First-principles data

According to HSE06, niobium on the magnesium site (Nb_Mg) in MgAl2O4 (Cmcm, no. 63) (1 in 10) has a ΔE_sub of 5.59 eV. At the vdW-DF level, a (001) film of NbIr (about 10 Å thick) shows a DOS near EF (about ±0.2 eV) of 0.791 states/eV per atom. According to HSE06, Rb4Al3InGa2 (Imm2, no. 44) has a formation energy from the elements of -0.07 eV atom⁻¹. According to PBEsol+D3(BJ), a (110) film of CaCuBi (about 9 Å thick) has an E_vac − EF of 3.22 eV. According to HSE06, a (1 1 0)-oriented rock salt GaTe surface (4.1 Å film) has an E_vac − EF of 4.90 eV. According to LDA, a (0 1 0)-oriented CoSn4 surface (Ccce, no. 68) (23.0 Å film) has an E_vac − EF of 4.44 eV. According to r²SCAN, Ni6Cu4Sn3Bi (Cm, no. 8) has a lattice constant a of 8.371 Å, a length of lattice vector b of 3.864 Å and a cell parameter along the c axis of 12.70 Å. At the LDA level, a (1 0 0)-oriented body-centered tetragonal Ga surface (11.2 Å film) (remark: doubtful) shows a DOS near EF (about ±0.2 eV) of 0.452 states/eV per atom. At the rev-vdW-DF2 level, HfZrWTiTe8 (C2) shows a DOS near EF (about ±0.4 eV) of 0.563 states/eV per atom and an excess enthalpy over a mechanical mixture of C2/m Zr2WTiTe8 and C2/m Hf2WTiTe8 of -0.204 meV/atom. At the r²SCAN level, zinc on the silver site (Zn_Ag) (site 2 of 2) in Ag2PbSnCl6 (R3, no. 146) (25% Zn) (remark: doubtful: the moment doesn't fit the electron count, so bands are partly filled on this k-mesh) shows a calculated widest band gap in the vicinity of the Fermi level of 2.697 eV and a calculated ε(lowest unoccupied) − ε(highest occupied) of 0.000 eV. At the HSE06 level, Y2Ni4GeAs3 (P-4m2, no. 115) shows a single-crystal elastic constant C33 of 187.5 GPa, a single-crystal elastic constant C44 of 47.35 GPa and a Voigt-Reuss-Hill Poisson ratio ν_VRH of 0.350. At the PBEsol level, Sr3Hf3HO8 (I4, no. 79) (far pair) (remark: doubtful: the cell's symmetry or starting geometry may have kept it from a lower structure) shows a pair binding energy (negative = bound) of -0.203 eV. According to r2SCAN+rVV10, W2SeTe3 (Pm, no. 6) (remark: doubtful: it includes the strain energy of another functional's geometry) has a formation energy from the elements of -0.22 eV atom⁻¹. At the PBEsol+DMFT level, phosphorus on the aluminum site (P_Al) in cubic double perovskite Sr2AlNbO6 (1 in 4) shows a largest screened d-shell local moment in the paramagnetic phase of 0.478 Bohr magnetons and a maximum equal-time d-shell moment of 1.470 Bohr magnetons. At the HSE06 level, cadmium on the zinc site (Cd_Zn) (site 2 of 2) in BeHgZn2S4 (R3m, no. 160) (1 in 8) (remark: doubtful: it includes the strain energy of another functional's geometry) shows a ΔE_sub of 0.60 eV. At the PBEsol level, Ir substituting for V in B-V2O5 (C2/c) (1 in 8) shows a calculated ε(lowest unoccupied) − ε(highest occupied) of 0.000 eV. According to PBEsol, arsenic on the selenium site (As_Se) in a sheet of VSe2 (1 in 24) has an E_vac − EF of 5.54 eV. At the r²SCAN level, the (11-20) surface of CoCuSnBi (P3m1) (8.1 Å film) shows an E_vac − EF of 4.47 eV. At the HSE06 level, a neutral oxygen interstitial (O_i) in AgBiW2O8 (C2/m, no. 12) (24-atom cell, from the pure elements) (remark: doubtful: it includes the strain energy of another functional's geometry) shows an E_f of 1.51 eV. At the HSE06 level, SnHfGe2O7 (C2, no. 5) shows a calculated widest band gap in the vicinity of the Fermi level of 4.044 eV and a calculated ε(lowest unoccupied) − ε(highest occupied) of 4.044 eV. At the HSE06 level, a (10-10)-oriented Au5Cu surface (P-62m, no. 189) (8.5 Å film) (remark: doubtful: it includes the strain energy of another functional's geometry) shows a surface energy of 1.04 J m-2. According to MACE-MPA-0 (machine-learned potential), Ti3CuAg2Al9 (R3, no. 146) has a mean atomic volume of 17.6 A^3/atom. According to PBEsol+DMFT, L12 MnPt3 has a largest screened d-shell local moment in the paramagnetic phase of 3.902 Bohr magnetons and a maximum equal-time d-shell moment of 4.017 Bohr magnetons. According to mBEEF, a (1 1 0)-oriented Pd2Au2Al surface (I4/mmm, no. 139) (8.2 Å film) (remark: doubtful: it includes the strain energy of another functional's geometry) has a surface energy of 1.18 J m-2. At the r2SCAN+SOC level, a (0 0 1)-oriented TaRh2 surface (Pnma, no. 62) (16.5 Å film) (remark: doubtful: it includes the strain energy of another functional's geometry) shows a surface energy of 2.43 J m-2. According to PBEsol+D3, an ultrathin sheet of GaAlSeS (P3m1, no. 156) (1 layer) has an electron effective mass m* of 0.49 m₀. According to rVV10, Pb2CdO2I2 (C2/m, no. 12) has a lowest optical phonon frequency at Γ (imaginary shown as negative) of 47.55 cm^-1. At the PBEsol level, the (101) surface of Ir3Ge (I4/mcm) (4.4 Å film) shows a DOS near EF (about ±0.2 eV) of 1.044 states/eV per atom. According to r²SCAN, Pd substituting for Pt (next to 8 Ag and 4 Pt) in Pt5Ag6 (Cm) (1 in 15) has a lattice constant a of 14.66 Å, a length of lattice vector b of 2.798 Å, a cell parameter along the c axis of 8.689 Å, an average distance from the dopant site to its 12 nearest neighbors of 2.837 Å and a ΔV/V (per-atom volumes) of -0.049 %. According to LDA, an ultrathin sheet of Ca2FeO3Br (P4/nmm, no. 129) (1 layer) (remark: not the ground state) has an E_vac − EF of 5.59 eV. At the r²SCAN level, a neutral Al vacancy in YbAl2 (Fd-3m) (24-atom cell) shows a largest displacement of a host atom of 0.052 Å. At the r²SCAN level, a (0 1 0)-oriented Ca2YAu3 surface (Cmmm, no. 65) (7.6 Å film) shows a ⟨dNN⟩ of 3.015 Å, a slab thickness d between the centres of the outermost atoms of 5.138 Å and a minimum nearest-neighbour distance of 2.918 Å.